DFT results

compound, case, functional, remark, result
"As-doped 2H-WSe2 (P63/mmc, 6.25% of Se sites substituted, 2.0×10²¹ cm⁻³)", "neutral dopants periodically arranged in the layered bulk, cell fixed to the undoped r2SCAN+rVV10 one, spin-orbit interaction omitted", LAK on r²SCAN+rVV10 geometries, not checked against measurements, theoretical band gap of the undoped host 1.201 eV
InGaZnO4 (R3m) containing 1.4×10²¹ cm⁻³ of Tl_In defects (11.1% of In sites), "periodically doped crystal, Ga and Zn segregated by layer, neutral dopants, cell held at the pristine r2SCAN size and shape, no spin-orbit interaction", TASK on r²SCAN geometries, not checked against measurements, theoretical band gap of the undoped host 2.672 eV; theoretical gap between the doped cell's filled and empty bands (at the sampled k-points) 2.443 eV
beta-Ga2O3 (C2/m) containing 1.6×10²¹ tungsten atoms per cubic centimeter in place of 4.17% of its gallium atoms, "ordered array of neutral impurities, 6 nearest-neighbor O, pure host's r2SCAN lattice, local symmetry Cs, spin-orbit coupling neglected", HSE06 on r²SCAN geometries, not checked against measurements, theoretical band gap of the undoped host 4.149 eV
InGaZnO4 (R3m) containing 1.4×10²¹ cm⁻³ of Sb_Zn defects (11.1% of Zn sites), "periodically doped crystal, Ga and Zn segregated by layer, neutral dopants, cell held at the pristine r2SCAN size and shape, no spin-orbit interaction", HSE06 on r²SCAN geometries, not checked against measurements, theoretical band gap of the undoped host 2.995 eV